Calculated properties

formula & symmetry & case & functional & remark & result \\
\hline
dehydrated a-SiO₂ (strained, exposed Si sites, 1.4 free OH nm⁻²) & - & N atom (bonded to 2 C and Ta; one of 3 alike) of intact adsorbed Ta(NMe2)5, adsorbed at an areal density of 0.69/nm² & r2SCAN ΔSCF on r2SCAN+rVV10 geometries & its lab check passed, but had no case like this; one small patch, and a learned potential made the glass; the surface is metastable, as it has a lower form; at best metastable, as a reacted form is lower & N 1s BE (vs. E_vac of the adsorbate-free surface, one-point calibration to experiment) 404.37 eV \\
the aqueous cleavage of the Si-O bond of Si(OSiH3)(CH3)2-OSiH3 (a cluster model of a low-k organosilicate) by HF with H3PO4 & - & 3 further explicit waters, etchant at 1 mol/L, its parts already together, associative path & ωB97M-V/SMD//B3LYP-D4 & this method missed its lab check; the change with temperature is unreliable & Gibbs free energy barrier at 80 °C (largest rise from the reactants or any preceding minimum) 95.3 kJ mol⁻¹; common logarithm of the transition-state theory (TST) rate per bond per second with 1 molar pre-associated etchant at 80 °C -1.2; Gibbs free energy barrier at 160 °C (largest rise from the reactants or any preceding minimum) 112.0 kJ mol⁻¹; common logarithm of the transition-state theory (TST) rate per bond per second with 1 molar pre-associated etchant at 160 °C -0.6 \\
4H-SiC & - & Si-site vanadium neighboring C-site B, lowest-energy configuration for each charge state & hybrid DFT (HSE06) & not checked against measurements & relaxation volume (charge state -1, electron reservoir at the VBM) 8.3 Å^3; relaxation volume ΔV_rel of the -1 charge state, Fermi energy at the conduction band edge 7.9 Å^3; slope of defect formation energy vs. (001) biaxial tensile strain, charge state -1, Fermi level at VBM -265 meV/%; minimum ∂E_form/∂ε over orientations, uniaxial tension along [100] with lateral relaxation, charge state -1, Fermi level at E_v -110 meV/%; upper limit over orientations of the formation energy vs. tensile strain slope, uniaxial stress along [100], charge -1, Fermi energy at the valence band edge -95 meV/% \\
free-standing HfO₂ slab (parent phase: monoclinic P21/c, orientation: (-111), cation layers: 5) & - & after adsorption of 6 H₂O per 44 Å² on each of the two surfaces & one-shot HSE06 on r2SCAN+rVV10 orbitals and geometries & not checked against measurements; some molecules are loosely bound and turn easily; sensitive to the arrangement of H; the k-mesh can miss a band edge & electron affinity referenced to the mean vacuum level of the two surfaces 0.63 eV \\
wurtzite AlN & P6₃mc, No. 186 & Nᵢ–Ge_Al complex, charge -1, spin 1/2, about Cs symmetry, nucleus: Al with 4 N at 1.89 to 1.91 Å, 2.72 Å from the atom with the most spin, mean of 2 alike & PBEsol on HSE06 geometries & this charge is never the stable one & aluminum-27 nuclear quadrupole coupling eQV_zz/h -1.67 MHz; ∫(ρ↑ − ρ↓) dV over the atom's Voronoi cell 0.040 electrons \\
BN & F-43m, No. 216 & struck B lattice atom, single 27.1 eV recoil event in a 184-atom cell at 0 K, 4-fold N coordination, launched ~3° from [110] and 38° from the vector to a bonded neighbour, initial line of flight passing 0.1 Å from the B atom 2.5 Å ahead & r2SCAN molecular dynamics & - & final N_vac(B) 1; final N_vac(N) 0.00; total number of atoms left in interstitial, off-lattice or antisite positions 1; number of atoms relocated to another lattice site of their own species 0.00; final distance of the primary recoil atom from its original lattice site 3.0 Å \\
reaction HCOOH* → HCO* + OH* on Ir(211) precovered with 1.6 (MeCp) per nm² & - & A = 1.82 nm² & harmonic transition-state theory on r2SCAN+rVV10//rev-vdW-DF2 & the same calculation in rev-vdW-DF2 missed its lab check on clean surfaces' barriers; any barrier to entering the layer is left out & log10 of the unblocked reaction probability per gas-surface encounter at 300 °C (no blocking by the layer) 0.0 \\
clean (010) face of orthorhombic NiSi (Pnma, shortest axis b) & - & I atom (bonded to Hf, and to Ni of the surface; one of 2 alike) of intact adsorbed HfI4, adsorbed at an areal density of 0.89/nm² & RPBE ΔSCF on r2SCAN+rVV10 geometries & its lab check passed, but had no case like this; the thin slab distorts; the surface is metastable, as it has a lower form; partly dissociated, with a bond stretched by over 18%; at best metastable, as a reacted form is lower & I 3d5/2 binding energy (referenced to the Fermi level, calibrated to one measured line) 619.38 eV \\
initially bare Nb(110), after adsorbing 1.1 H per nm² & - & reaction H(g) → H(surface), 0.92 nm² cell & rev-vdW-DF2//r2SCAN+rVV10 & r2SCAN+rVV10 missed its lab check & mean energy change of the reaction on going from zero to this coverage -3.36 eV \\
monoclinic ZrO₂ & - & Ta_Zr–Sc_Zr complex, charge -1, spin 1/2, about C1 symmetry, nucleus: Zr with 7 O at 2.05 to 2.28 Å, 3.45 Å from the atom with the most spin & DD-PBE0 on HSE06 geometries & hardly checked against measurements for such a metal; the isotropic part lacks core polarization & ⁹¹Zr dipolar hyperfine term T (A∥ = a_iso + 2T) 0.60 MHz \\
InAl₃P₄ & P-43m, No. 215 & Fe_In defect, ordered phase of the alloy & hybrid DFT (HSE06) & less sure for a partly filled d or f shell; the host's gap may be too narrow; this method missed its lab check & acceptor ionization energy (0/-1) 1.02 eV; charge-state transition level (0/-1) under the CBM 1.39 eV \\
H loss from adsorbed CH₃CH(CH₃)OH to give CH₃CH(CH₂)OH* and H* on Ru(0001) after preadsorption of 1.9 C5H5 per nm² & - & A = 1.59 nm² & optB88-vdW//rev-vdW-DF2 & the same calculation in rev-vdW-DF2 missed its lab check on clean surfaces' barriers; the clean surface's cell may differ in width & transition-state energy relative to that on the clean surface, both referenced to the gas phase 0.28 eV \\
reaction Ni(iPr-amd)2* → Ni(iPr-amd)* + iPr-amd* on Al/Ni-terminated NiAl(110) precovered with 3.0 C2H5 per nm² & - & 1.64 nm² cell, iPr-amd: N,N'-diisopropylacetamidinate & rev-vdW-DF2 & this method missed its lab check on clean surfaces' barriers; the surface itself rearranges; the clean surface was searched harder than the layer; DFT didn't follow the whole path; it binds differently on the clean surface & transition-state energy relative to that on the clean surface, both referenced to the gas phase 0.92 eV \\
gas-phase dissociative ionization e⁻ + PtCp(OH) → Pt(OH) + Cp⁺ + 2 e⁻ & - & - & CCSD(T)//ωB97X-D3(BJ) & not checked against measurements & thermochemical threshold E_th(0 K) 12.00 eV \\
bixbyite Y₂O₃ & - & Oᵢ–Hf_Y complex, charge 0, spin 1/2, on the Y site with 6 O at a mean 2.28 Å, about C1 symmetry, nucleus: Y with 7 O at 2.23 to 2.52 Å, 2.52 Å from the atom with the most spin & PBEsol on HSE06 geometries & this charge is never the stable one & ∫(ρ↑ − ρ↓) dV over the atom's Voronoi cell 0.006 electrons \\
MgZn3Se4 & P-43m & Be on Mg's site, an ordered alloy & DD-RSH-CAM & a charge may not be stable & charge-state transition level (+2/0) referenced to the VBM 0.07 eV; charge-state transition level (+2/0) under the CBM 3.30 eV \\
bare rutile TiO₂(110) & - & ordered monolayer of the carboxylic acid C9H18O2 (R-COOH → RCOO* + H*, R = octyl, H* on a surface anion), areal density 2.61 nm⁻², 1-molecule supercell & rev-vdW-DF2 & not checked against measurements; sensitive to the slab's thickness & energy of reaction per attached molecule starting from the unfunctionalised substrate and the gas (negative if downhill) -2.21 eV; SAM formation energy per area vs the unfunctionalized surface and gas-phase precursor (favorable when negative) -5.8 eV/nm² \\
zinc-blende GaAs & F-43m & N on As's site next to S on As's site, charge 0, spin 1/2, about Cs symmetry, nucleus: Ga with 1 N at 2.05 Å and 3 As at 2.48 to 2.51 Å, 3.38 Å from the atom with the most spin & r2SCAN on HSE06 geometries & this charge is never the stable one; probably depends on the cell's size; the isotropic part lacks core polarization; in a test radical the isotropic part was over 25% off the all-electron value & ⁶⁹Ga isotropic hyperfine coupling 319 MHz; dipolar hyperfine coupling T(⁶⁹Ga) (A∥ = A_iso + 2T) 5.85 MHz \\
bare (110)-oriented tantalum surface & - & C atom (bonded to 2 C and N, and to Ta of the surface) of intact adsorbed aniline, adsorbed at an areal density of 0.81/nm² & r2SCAN+rVV10 & - & interatomic distance between bonded C atoms 1.42 Å; bond length d(C-N) 1.43 Å; distance from adsorbate C to the bonded surface Ta atom 2.49 Å; height z (z = 0 at the top heavy atom of the adsorbate-free surface) 2.3 Å \\
Sc(Me-amd)Cp2 adsorbed on Al/Sc-terminated Al3Sc(111) precovered with 2.5 CH3CH(CH2)CH3 per nm² & - & 2.03 nm² cell, Me-amd: N,N'-dimethylacetamidinate & optB88-vdW//rev-vdW-DF2 & the same calculation in rev-vdW-DF2 missed its lab check on clean surfaces & surface binding energy of the adsorbate, E_b (negative if bound) -1.64 eV; ΔE_ads relative to the clean surface (positive = weaker adsorption) -0.33 eV \\
β-Ga₂O₃ & C2/m, No. 12 & V_O–N_O complex, 3-fold Ga-coordinated O site (mean distance 1.91 Å) and 4-fold Ga-coordinated O site (mean distance 2.01 Å), total magnetic moment 1 μB for q = 0 and 0 μB for q = -1, metastable configuration for q = -1 & hybrid DFT (HSE06) & one charge is never the lowest (negative U); the host also self-traps holes; such values missed their lab check & emission linewidth at 0 K for hole capture by the -1 charge state 0.51 eV \\
lone Ag adatom on Cl/Si(111) with every first-layer Si atom bearing one Cl & - & - & rev-vdW-DF2 & the same calculation in r2SCAN+rVV10 missed its lab check on barriers & lowest-barrier direction's hop activation energy 0.114 eV \\
amorphous Al2O3 between Mo(110) electrodes & - & Al atom (bonded to 3 O at 1.81 to 1.83 Å and 1 Mo at 2.70 Å; 2.3 Å into the amorphous Al2O3 from the electrode's outer plane) in a stack & r2SCAN ΔSCF & atoms' shifts narrowly missed their lab check; one small model of the interface; the stack has a lower, rebuilt form; the shift's zero is unsure by a few tenths of an eV; the frozen core made Al's shifts 12% off in test molecules & Al 2p BE shift (reference: mean peak position in amorphous Al₂O₃, 3–5.5 Å from the metal) -1.36 eV \\
surface reaction Zn(C₂H₅)₂* → Zn(C₂H₅)* + C₂H₅* on the (110) facet of Mo precovered with 2.3 acac nm⁻² & - & 1.75 nm² cell, acac: acetylacetonate & rev-vdW-DF2 & this method missed its lab check on clean surfaces' barriers; it may split as it lands; the layer has a lower arrangement that the search missed & reaction barrier measured from the adsorbed reactant 0.23 eV \\
O vacancy with 2 N in place of 2 O beside it near the interface of orthorhombic HfO2(100) on amorphous SiO2 & - & within orthorhombic-phase HfO₂ at a distance of 0.7 Å from interface 1 & hybrid DFT (HSE06) & one site in one model; the defect moves or rebonds away from this site & net spin magnetic moment in charge state -1 1 μB; largest atomic Hirshfeld spin population, on Hf, charge state -1 0.37 μB \\
gas-phase reaction LaCp2(iBu) → LaCp2 + iBu & - & - & a collision-limit estimate on r2SCAN-D4//PBE0-D3(BJ) & not checked against measurements & upper limit of log10 k∞ (k∞ in s⁻¹) at 200 °C -6.0; upper limit of log10 k∞ (k∞ in s⁻¹) at 300 °C -1.4; upper limit of log10 k∞ (k∞ in s⁻¹) at 400 °C 1.9 \\
SiH₂I₂ adsorbed at 5.7 Cl nm⁻² precoverage on the Ni-terminated δ-Ni₂Si(100) surface (axes b<a<c) & - & A = 1.05 nm² & rev-vdW-DF2 & this method missed its lab check on clean surfaces; an adsorbed state may be short-lived; it may split as it lands; an adsorbate has partly split & ΔE_ads relative to the clean surface (positive = weaker adsorption) 1.19 eV \\
the reaction SiBr4* → SiBr3* + Br* on Mo/Si-terminated tetragonal MoSi2(110) & - & - & harmonic transition-state theory on RPBE//rev-vdW-DF2 & the barrier may be too low, as DFT didn't follow the whole path & log10 of the forward rate coefficient in s⁻¹ at 200 °C 9.1; log10 of the forward rate coefficient in s⁻¹ at 300 °C 9.6; log10 of the forward rate coefficient in s⁻¹ at 400 °C 10.0; log10 of the reverse rate coefficient in s⁻¹ per surface site at 300 °C, for unit coverages of the reacting species 4.0; log10 γ at 300 °C, γ = reaction probability per gas-surface collision 0.0 \\
Ge4SeS3 & P-1 & Sb on S's site, an ordered alloy, on the 2i site with 3 Ge neighbours at a mean 2.44 Å & r2SCAN+rVV10 & - & Sb–Ge nearest-neighbour bond length for charge +1 2.68 Å; Sb displacement from the ideal lattice site, charge state +1 0.43 Å; Sb–Ge nearest-neighbour bond length for charge -1 2.67 Å; Sb displacement from the ideal lattice site, charge state -1 0.22 Å \\
amorphous mixed oxide of indium, gallium and zinc in the atomic proportions 1:4:1 & - & Ga atom (bonded to 4 O at 1.84 to 1.94 Å), undefected host, quenched structure no. 8 & LAK on r2SCAN geometries & such values missed their lab check; a learned potential made the glass & quadrupole interaction constant C_Q of the ⁷¹Ga nucleus -12.9 MHz \\
bare (111)-oriented gold surface & - & ordered monolayer of the alkyne C8H6 (R-C≡CH → RCC* + ½ H2, R = phenyl), areal density 4.58 nm⁻², 2-molecule supercell & rev-vdW-DF2 & without the herringbone reconstruction & avg. no. of bonds to substrate 3 per molecule; mean bond length between adsorbate C and surface Au 2.23 Å \\
8-formula-unit BaTiO₃ perovskite supercell with 1 Zn substituted for Ba & - & P4mm, stress-free, axes a_pc ≤ b_pc ≤ c_pc & DFT-PBEsol & the same calculation in r2SCAN+rVV10 missed its lab check; the cell is polar, so this may be a frozen ferroelectric's response & soft-mode frequency (E ∥ a) 82 cm^-1; b-axis soft-mode frequency 82 cm^-1; soft-mode frequency along the c axis 161 cm^-1; relative contribution of the soft mode to the lattice dielectric constant along a 0.38; relative contribution of the soft mode to the lattice dielectric constant along b 0.38; soft-mode fraction of the ionic dielectric constant along c 0.41 \\